DFT results

## Sc-substituted wurtzite GaN (66.7% cation-site substitution), zero stress, one Sc32Ga16N48 SQS supercell, coherent switching path through the planar layered-hexagonal structure
r2SCAN results
remark: not checked against measurements
polarization switching barrier: 12.7 meV per formula unit
energy offset of the reversed-polarization state from the starting state, without dopant migration: 0.9 meV per formula unit

## single Ru atom on freestanding 1H-MoS2 monolayer with two adjacent S vacancies in the top S layer
r²SCAN+rVV10 results
remark: not checked against measurements; from below, a trap on the path costs more to leave
energy barrier for penetration through the sheet from above, measured from the landing site: 3.05 eV
energy barrier for penetration through the sheet from below, measured from the landing site: 1.00 eV

## Cu(110) + 1.4 Cl/nm² (adsorbed on the bare surface), reaction 1/2 Cl2(g) → Cl(surface), periodic surface cell, 0.72 nm² in area
r²SCAN+rVV10 results
remark: this method missed its lab check
mean reaction energy between zero coverage and this coverage: -2.54 eV

## amorphous SiO2 with 4.1 OH per nm², reaction O-H* + RuO4 → O-RuO3(OH)* at a full inhibitor layer of acetic acid (bound by AcOH + OH* → C2H3O2* + H2O; 3.4 per nm²), 1.45 nm² cell, gas at 10 Pa
transition-state theory on rev-vdW-DF2//r²SCAN+rVV10 results
remark: not checked against measurements; one patch of a glass that a learned potential made; the product can fall back, so it assumes a further step that takes 1 s; the slab has a lower form; with estimated vibrations
log10(r_net / s⁻¹) per site at 150 °C, competing reactions neglected: -27.6
log10(r_net / s⁻¹) per site at 250 °C, competing reactions neglected: -24.6
log10(r_net / s⁻¹) per site at 350 °C, competing reactions neglected: -22.6

## a regular Si-Si bond near the interface of Si4O5N2 on Si(001), 0.1 Å into the amorphous Si4O5N2 from interface 2, total charge 0, reaction: among the atoms of Si-Si + H2O, a step that breaks Si-Si and O-H and forms Si-H, Si-O and Si-H
RPBE results
remark: one path at one site in one model; a more direct path may be much lower; not checked against measurements
Ea,fwd: 1.88 eV
energy of the transition state relative to the final state: 0.59 eV

## polar orthorhombic (Pca21) Hf0.5Zr0.5O2 with Sc on 12.5% of the cation sites and compensating vacancies on 3.12% of the O sites, (001)-oriented film, ε = +2% (biaxial), one Hf14Zr14Sc4O62 special quasirandom structure, monodomain, x1 along the long cell axis, x3 along P referenced to fluorite
LDA results
remark: not checked against measurements
stiffness matrix element C44: 69 GPa
stiffness matrix element C55: 52 GPa
stiffness matrix element C66: 83 GPa

## Ge-doped monoclinic ZrO2 (P21/c) with 6.25% of cation sites substituted, on a (001) polar-phase template at -1% epitaxial strain, in its own energetically favored orientation, one Zr30Ge2O64 quasirandom configuration
PBEsol results
remark: not checked against measurements
direction-averaged clamped-strain static permittivity: 20.4
out-of-plane static dielectric constant (constant strain, long axis parallel to the film normal, twofold axis perpendicular to it): 17.0
mean optical dielectric constant: 5.31
lowest principal static dielectric constant at constant strain: 16.9
middle eigenvalue of the static dielectric tensor at fixed strain: 21.8
highest principal component of the static clamped-strain permittivity: 22.5

## amorphous HfO2 with 6.7 OH per nm², reacted MoOCl4 (split into Cl3MoO (on O) and Cl (on Hf)), coverage 0.84 per nm²
r²SCAN on r²SCAN+rVV10 geometries results
remark: one small patch, and a learned potential made the glass; other products may be lower
ΔE_vac relative to the adsorbate-free surface: 1.51 eV

## wurtzite aluminum nitride (space group P63mc), carbon atom occupying an aluminum lattice site (C_Al), q = -2, S = 1/2, approximate Cs symmetry
PBEsol on HSE06 geometries results
remark: this charge is never the stable one
N↑ − N↓ summed over all Al atoms: 0.12 electrons
N↑ − N↓ summed over all C atoms: 0.64 electrons
N↑ − N↓ summed over all N atoms: 0.25 electrons

## K_i in a-SiOCN:H (11% H), net charge +1, mean of per-cell minimum-energy sites
r2SCAN results
remark: this method missed its lab check; the glass is a bond-switching model
NN distance around K: 2.68 Å

## gaseous ScO(OH)⁻, doublet, anion of: hydroxooxoscandium
ωB97X-D3(BJ) results
shortest Sc–O bond length (central atom to ligand): 1.716 Å
longest Sc(center)–O(ligand) distance: 1.984 Å
O–Sc–O interatomic angle: 118 deg

## 3C-silicon carbide, magnesium atom occupying a carbon lattice site (Mg_C)
HSE06 results
(4+/3+) defect level above the top of the valence band: 0.75 eV
(4+/3+) defect level below the bottom of the conduction band: 1.47 eV
(1+/0) defect level above the top of the valence band: 1.83 eV
donor ionization energy (1+/0): 0.40 eV

## hydrogenated amorphous SiC with 42 atomic percent hydrogen (simulated as Si40C44H60), reaction Si-C + NH3 → Si-NH2 + H-C of one molecule with one Si-C bond, minimum over the sampled bonds of this type
rev-vdW-DF2 on r²SCAN+rVV10 geometries results
remark: the same calculation in r2SCAN+rVV10 missed its lab check on reaction energies; the glass is a bond-switching model
ΔEr with respect to the isolated gas molecule and the empty glass host (exothermic if < 0): -0.97 eV

## two-atom system of uncharged Fe and Mo in free space, different orbitals for different spins, lowest state found
scalar-relativistic CCSD(T) results
remark: less sure, as one determinant describes the pair poorly; unlike r2SCAN's
number of spin-up minus spin-down electrons with the atoms 1.1 Å apart: 2

## gaseous Me2C=CH2, name: isobutene
ωB97M-V without VV10//ωB97X-D3(BJ) results
dipole moment: 0.56 D
rotationally averaged electronic polarisability in the static limit: 7.86 Å^3

## antipolar Pbca Hf0.5Zr0.5O2 (210) slab in vacuum (3 cation layers), Miller indices referred to a 10.0 × 5.2 × 5.1 Å cell, alternating Hf and Zr planes, clean surface
HSE06 on r²SCAN+rVV10 geometries results
remark: not checked against measurements; it may have no barrier to the lower form; only metastable; the k-mesh can miss a band edge
electron affinity (EA) based on the bulk conduction band edge, averaged over the top and bottom surfaces: 1.13 eV

## wurtzite AlN with Sc on 50% of the cation sites, with the dopants filling adjacent basal planes in turn, stress-free, Al24Sc24N48 cell
r²SCAN+rVV10 results
a: 3.301 Å
unit-cell edge c: 5.206 Å

## gas-phase reaction MoCl4(OiPr) → MoCl3(OiPr) + Cl
a collision-limit estimate on CCSD(T)//PBE0-D3(BJ) results
remark: not checked against measurements
upper-bound log10 k(p→∞) at 200 °C, with k in s⁻¹: -8.5
upper-bound log10 k(p→∞) at 300 °C, with k in s⁻¹: -4.1
upper-bound log10 k(p→∞) at 400 °C, with k in s⁻¹: -1.0

## Ti-substituted HfO2 with the tetragonal P42/nmc structure and an Ti cation fraction of 6.25%, on a (001) polar-phase template at -1% epitaxial strain, in its own energetically favored orientation, one Hf30Ti2O64 quasirandom configuration
PBEsol results
remark: not checked against measurements; the tetragonal cell is distorted, and is tetragonal only on average
mean optical dielectric constant: 5.24

## polar orthorhombic (Pca21) HfO2 with Ca on 3.12% of the cation sites and compensating vacancies on 1.56% of the O sites, -1% biaxially strained (001) film, disorder represented by a single Hf31CaO63 SQS, concerted polarization flip, polar and spacer layers exchanging roles
HSE06 on r²SCAN+rVV10 geometries results
calculated bandgap energy (at the transition state): 5.63 eV

## the gas-phase dissociation HfCl(NH3) → HfCl + NH3
ωB97M-V//ωB97X-D3(BJ) results
remark: not checked against measurements
bond dissociation energy at 0 K: 1.06 eV

## surface reaction CH3OH_ads → CH2OH_ads + H_ads on Mo(110) with 6.2 × 10¹⁴ cm⁻² of preadsorbed Br, slab area 1.12 × 10⁻¹⁴ cm² per cell
harmonic transition-state theory on RPBE//rev-vdW-DF2 results
log10(k1/s⁻¹), forward step, T = 200 °C: 0.5
log10(k1/s⁻¹), forward step, T = 300 °C: 2.5
log10(k1/s⁻¹), forward step, T = 400 °C: 4.0
lg(k_rev/s⁻¹) at 300 °C, site-normalised, unit coverages: 4.5

## CH2CCH2 adsorbed on Ru(0001)
rev-vdW-DF2 results
minimum adsorbate–surface C–Ru distance: 2.04 Å
length of the longest C-H bond within the adsorbed species: 1.13 Å
longest intra-adsorbate C-C bond length: 1.45 Å

## crystalline CoCl2 (space group R-3m), etch reaction CoCl2(s) + 2 CO(g) → CoCl2(CO)2(g)
r²SCAN+rVV10 results
remark: another spin state is close in energy
ΔE_overall per atom removed: 0.34 eV